At the LAK on r2SCAN geometries level, P-substituted 3C-SiC (F-43m) at a doping level of 3.0×10²¹ atoms/cm³ (6.25% of C lattice positions) (periodically doped with neutral impurities, r2SCAN cell parameters from before doping, excluding SOC) (remark: not checked against measurements) shows a rigid-band Fermi level above the CBM of the pristine host at the same electron density of 0.940 eV and an electronic density of states at E<sub>F</sub> from the undoped band structure, rigidly filled with the same number of conduction electrons of 5.6e+21 per eV per cm³.
At the r2SCAN meta-GGA level, InAs (F-43m) with Se on 1.56% of the As sites (2.8×10²⁰ cm⁻³) (periodic array of neutral dopants, at the undoped r2SCAN+rVV10 lattice, no spin-orbit coupling) (remark: not checked against measurements) shows a rigid-band Fermi level above the CBM of the pristine host at the same electron density of 1.201 eV and an electronic density of states at E<sub>F</sub> from the undoped band structure, rigidly filled with the same number of conduction electrons of 1.8e+21 per eV per cm³.
At the r2SCAN meta-GGA level, rhombohedral (R3m) InGaZnO<sub>4</sub> in which 6.25% of the Zn is replaced by Ti ([Ti] = 7.7×10²⁰ cm⁻³) (Ga and Zn on separate crystal planes, periodically arranged neutral dopants, cell fixed to the undoped r2SCAN one, spin-orbit interaction omitted) (remark: not checked against measurements) shows a Fermi energy above the conduction band edge for jellium doping of the pure host to the same electron density of 1.423 eV.
According to HSE06 on r2SCAN geometries, ZnO (hexagonal, P63mc) with 6.25% Si occupancy on the Zn site (2.6×10²¹ cm⁻³) (periodically doped with neutral impurities, r2SCAN cell parameters from before doping, excluding SOC) (remark: not checked against measurements; the Fermi level is uncertain) has an E<sub>F</sub> − E<sub>CBM</sub> of 2.497 eV.
At the TASK on r2SCAN geometries level, sulfur-doped InAs (F-43m) with a dopant concentration of 5.6×10²⁰ atoms/cm³ (3.12% of the arsenic replaced) (neutral dopants in a periodic supercell, lattice constants fixed at the undoped r2SCAN+rVV10 values, without SOC) (remark: not checked against measurements) shows a rigid-band Fermi level above the CBM of the pristine host at the same electron density of 1.256 eV and an electronic density of states at E<sub>F</sub> from the undoped band structure, rigidly filled with the same number of conduction electrons of 3.1e+21 per eV per cm³.
According to r2SCAN meta-GGA, ZnO (P63mc) with Mo on 2.08% of the Zn sites (8.8×10²⁰ cm⁻³) (periodic array of neutral dopants, at the undoped r2SCAN lattice, no spin-orbit coupling) (remark: not checked against measurements) has a Fermi energy above the conduction band edge for jellium doping of the pure host to the same electron density of 1.481 eV.
According to HSE06 on r2SCAN geometries, SnO<sub>2</sub>:Cl (P42/mnm, 1.56% of O sites, [Cl] = 8.6×10²⁰ cm⁻³) (periodic dopants (q = 0, site sym. mm2), undoped r2SCAN cell, w/o SOC) (remark: not checked against measurements; another form is close in energy, and other methods may prefer it) has a rigid-band Fermi level above the CBM of the pristine host at the same electron density of 1.130 eV and an electronic density of states at E<sub>F</sub> from the undoped band structure, rigidly filled with the same number of conduction electrons of 1.4e+21 per eV per cm³.
At the LAK on r2SCAN geometries level, R3m-phase InGaZnO<sub>4</sub> doped on the Ga site at Nb/(Nb + Ga) = 25 at.% (3.1×10²¹ Nb atoms/cm³) (periodically doped crystal, Ga and Zn segregated by layer, neutral dopants in a C<sub>s</sub> configuration, cell held at the pristine r2SCAN size and shape, no spin-orbit interaction) (remark: not checked against measurements; another form is close in energy, and other methods may prefer it; the band is ill-defined, so it's taken as rigid; dopant states pin the Fermi level, so the carrier count is an estimate) shows an E<sub>F</sub> − E<sub>CBM</sub> of 1.667 eV.
At the r2SCAN meta-GGA level, hafnium-doped β-Ga<sub>2</sub>O<sub>3</sub> (C2/m) at a doping level of 6.3×10²⁰ cm⁻³ (1.67% of the gallium sites) (neutral dopants periodically arranged on sites with 6-fold oxygen coordination, undoped lattice constants from r2SCAN, SOC omitted) (remark: not checked against measurements) shows an E<sub>F</sub> − E<sub>CBM</sub> of 0.826 eV.
At the r2SCAN meta-GGA level, R3m-phase InGaZnO<sub>4</sub> doped on the Ga site at Ti/(Ti + Ga) = 25 at.% (3.1×10²¹ Ti atoms/cm³) (Ga and Zn on separate crystal planes, periodically arranged neutral dopants, cell fixed to the undoped r2SCAN one, spin-orbit interaction omitted) (remark: not checked against measurements; dopant states pin the Fermi level, so the carrier count is an estimate) shows a rigid-band Fermi level above the CBM of the pristine host at the same electron density of 1.442 eV and an electronic density of states at E<sub>F</sub> from the undoped band structure, rigidly filled with the same number of conduction electrons of 2.3e+21 per eV per cm³.
At the HSE06 on r2SCAN geometries level, GaN (P63mc) with Si on 2.78% of the Ga sites (1.2×10²¹ cm⁻³) (periodic array of neutral dopants, at the undoped r2SCAN lattice, no spin-orbit coupling) (remark: not checked against measurements) shows a Fermi energy above the conduction band edge for jellium doping of the pure host to the same electron density of 1.370 eV.
At the LAK on r2SCAN geometries level, InP (F-43m) with S on 3.12% of the P sites (6.1×10²⁰ cm⁻³) (periodic array of neutral dopants, at the undoped r2SCAN+rVV10 lattice, no spin-orbit coupling) (remark: not checked against measurements; the Fermi level is uncertain; the sampled k-points may miss some valleys) shows an E<sub>F</sub> − E<sub>CBM</sub> of 0.870 eV.
At the r2SCAN meta-GGA level, β-Ga2O3 (C2/m) with Ta on 8.33% of the Ga sites (3.2×10²¹ cm⁻³) (periodic array of neutral dopants, site beside 6 O, at the undoped r2SCAN lattice, no spin-orbit coupling) (remark: not checked against measurements; the band is ill-defined, so it's taken as rigid; dopant states pin the Fermi level, so the carrier count is an estimate) shows an E<sub>F</sub> − E<sub>CBM</sub> of 1.567 eV.
According to HSE06 on r2SCAN geometries, Si (Fd-3m) with As on 0.781% of the Si sites (3.9×10²⁰ cm⁻³) (periodic array of neutral dopants, at the undoped r2SCAN lattice, no spin-orbit coupling) (remark: not checked against measurements) has a Fermi energy above the conduction band edge for jellium doping of the pure host to the same electron density of 0.167 eV.
According to LAK on r2SCAN geometries, tellurium-doped GaAs (F-43m) with a dopant concentration of 6.9×10²⁰ atoms/cm³ (3.12% of the arsenic replaced) (periodically doped with neutral impurities, r2SCAN cell parameters from before doping, excluding SOC) (remark: not checked against measurements) has a rigid-band Fermi level above the CBM of the pristine host at the same electron density of 0.593 eV and an electronic density of states at E<sub>F</sub> from the undoped band structure, rigidly filled with the same number of conduction electrons of 4.2e+21 per eV per cm³.
According to LAK on r2SCAN geometries, fluorine-doped β-Ga<sub>2</sub>O<sub>3</sub> (C2/m) at a doping level of 6.3×10²⁰ cm⁻³ (1.11% of the oxygen sites) (periodic neutral impurity centers of C<sub>s</sub> symmetry, first shell of 3 Ga with 1 in tetrahedral coordination, pristine r2SCAN lattice vectors, non-SOC calculation) (remark: not checked against measurements; another form is close in energy, and other methods may prefer it) has a rigid-band Fermi level above the CBM of the pristine host at the same electron density of 0.820 eV and an electronic density of states at E<sub>F</sub> from the undoped band structure, rigidly filled with the same number of conduction electrons of 1.4e+21 per eV per cm³.
At the r2SCAN meta-GGA level, GaAs (F-43m) with Te on 6.25% of the As sites (1.4×10²¹ cm⁻³) (periodic array of neutral dopants, at the undoped r2SCAN lattice, no spin-orbit coupling) (remark: not checked against measurements; the sampled k-points may miss some valleys) shows an E<sub>F</sub> − E<sub>CBM</sub> of 0.820 eV.
According to LAK on r2SCAN geometries, β-Ga2O3 (C2/m) with Hf on 4.17% of the Ga sites (1.6×10²¹ cm⁻³) (periodic array of neutral dopants, site beside 6 O, at the undoped r2SCAN lattice, site symmetry m, no spin-orbit coupling) (remark: not checked against measurements) has a Fermi energy above the conduction band edge for jellium doping of the pure host to the same electron density of 1.343 eV.
At the HSE06 on r2SCAN geometries level, As-substituted 3C-SiC (F-43m) at a doping level of 1.8×10²¹ atoms/cm³ (3.7% of C lattice positions) (periodically doped with neutral impurities, r2SCAN cell parameters from before doping, excluding SOC) (remark: not checked against measurements) shows a rigid-band Fermi level above the CBM of the pristine host at the same electron density of 0.728 eV and an electronic density of states at E<sub>F</sub> from the undoped band structure, rigidly filled with the same number of conduction electrons of 4.2e+21 per eV per cm³.
According to TASK on r2SCAN geometries, ZnO (hexagonal, P63mc) with 2.78% Sb occupancy on the Zn site (1.2×10²¹ cm⁻³) (periodic doping, neutral charge state, lattice vectors held at pristine r2SCAN values, 3m symmetry at the dopant, SOC off) (remark: not checked against measurements; another form is close in energy, and other methods may prefer it) has a Fermi energy above the conduction band edge for jellium doping of the pure host to the same electron density of 1.150 eV.
According to HSE06 on r2SCAN geometries, P63mc 4H-SiC with 2.08% Sb occupancy of the C sublattice (1.0×10²¹ cm⁻³) (neutral dopant in a periodic supercell, hexagonal site with 4 Si neighbors, undoped r2SCAN lattice parameters, 3m site symmetry, without SOC) (remark: not checked against measurements; another form is close in energy, and other methods may prefer it) has a rigid-band Fermi level above the CBM of the pristine host at the same electron density of 0.329 eV and an electronic density of states at E<sub>F</sub> from the undoped band structure, rigidly filled with the same number of conduction electrons of 6.5e+21 per eV per cm³.
According to LAK on r2SCAN geometries, bismuth-doped SiGe (F-43m) with a dopant concentration of 8.7×10²⁰ atoms/cm³ (3.7% of the silicon replaced) (periodically doped ordered alloy, neutral impurities, r2SCAN cell parameters from before doping, excluding SOC) (remark: not checked against measurements; the Fermi level is uncertain) has an E<sub>F</sub> − E<sub>CBM</sub> of 0.260 eV.
At the r2SCAN meta-GGA level, Ge (Fd-3m) with P on 0.463% of the Ge sites (2.0×10²⁰ cm⁻³) (periodic array of neutral dopants, at the undoped r2SCAN lattice, no spin-orbit coupling, conduction band edge taken at L) (remark: not checked against measurements) shows a rigid-band Fermi level above the CBM of the pristine host at the same electron density of 0.211 eV and an electronic density of states at E<sub>F</sub> from the undoped band structure, rigidly filled with the same number of conduction electrons of 1.6e+21 per eV per cm³.
According to LAK on r2SCAN geometries, P63mc 4H-SiC with 2.08% P occupancy of the Si sublattice (1.0×10²¹ cm⁻³) (r2SCAN cell dimensions of the dopant-free crystal, periodic neutral dopants, k site 4-fold coordinated by C, local point group 3m, spin-orbit effects excluded) (remark: not checked against measurements; another form is close in energy, and other methods may prefer it) has an E<sub>F</sub> − E<sub>CBM</sub> of 0.322 eV.
According to r2SCAN meta-GGA, selenium-doped InAs (F-43m) with a dopant concentration of 6.6×10²⁰ atoms/cm³ (3.7% of the arsenic replaced) (neutral dopants in a periodic supercell, lattice constants fixed at the undoped r2SCAN+rVV10 values, without SOC) (remark: not checked against measurements; the sampled k-points may miss some valleys) has an E<sub>F</sub> − E<sub>CBM</sub> of 1.352 eV.
According to TASK on r2SCAN geometries, Bi-substituted 3C-SiC (F-43m) at a doping level of 1.5×10²¹ atoms/cm³ (3.12% of Si lattice positions) (periodically doped with neutral impurities, r2SCAN cell parameters from before doping, excluding SOC) (remark: not checked against measurements) has a Fermi energy above the conduction band edge for jellium doping of the pure host to the same electron density of 0.691 eV.
At the r2SCAN meta-GGA level, SnO2 (P42/mnm) with W on 2.08% of the Sn sites (5.7×10²⁰ cm⁻³) (periodic array of neutral dopants, at the undoped r2SCAN lattice, no spin-orbit coupling) (remark: not checked against measurements) shows an E<sub>F</sub> − E<sub>CBM</sub> of 0.867 eV.
At the HSE06 on r2SCAN geometries level, R3m-phase InGaZnO<sub>4</sub> doped on the Ga site at W/(W + Ga) = 25 at.% (3.1×10²¹ W atoms/cm³) (periodically doped crystal, Ga and Zn segregated by layer, neutral dopants in a C<sub>s</sub> configuration, cell held at the pristine r2SCAN size and shape, no spin-orbit interaction) (remark: not checked against measurements; another form is close in energy, and other methods may prefer it; dopant states pin the Fermi level, so the carrier count is an estimate) shows an E<sub>F</sub> − E<sub>CBM</sub> of 0.847 eV.
According to r2SCAN meta-GGA, ZnO (hexagonal, P63mc) with 6.25% Sc occupancy on the Zn site (2.6×10²¹ cm⁻³) (periodically doped with neutral impurities, r2SCAN cell parameters from before doping, excluding SOC) (remark: not checked against measurements) has an E<sub>F</sub> − E<sub>CBM</sub> of 1.708 eV.
According to LAK on r2SCAN geometries, β-Ga2O3 (C2/m) with H on 2.78% of the O sites (1.6×10²¹ cm⁻³) (periodic array of neutral dopants, site beside 3 Ga (1 of them tetrahedral), at the undoped r2SCAN lattice, site symmetry m, no spin-orbit coupling) (remark: not checked against measurements; another form is close in energy, and other methods may prefer it) has a rigid-band Fermi level above the CBM of the pristine host at the same electron density of 1.339 eV and an electronic density of states at E<sub>F</sub> from the undoped band structure, rigidly filled with the same number of conduction electrons of 2.3e+21 per eV per cm³.
According to HSE06 on r2SCAN geometries, antimony-doped SiGe (F-43m) with a dopant concentration of 3.7×10²⁰ atoms/cm³ (1.56% of the silicon replaced) (periodically doped ordered alloy, neutral impurities, r2SCAN cell parameters from before doping, excluding SOC) (remark: not checked against measurements) has an E<sub>F</sub> − E<sub>CBM</sub> of 0.153 eV.
According to TASK on r2SCAN geometries, ZnO:Zr (P6₃mc) with [Zr] = 5.9×10²⁰ cm⁻³ (1.39% of Zn sites) (periodically doped with neutral impurities, r2SCAN cell parameters from before doping, excluding SOC) (remark: not checked against measurements) has an E<sub>F</sub> − E<sub>CBM</sub> of 1.135 eV.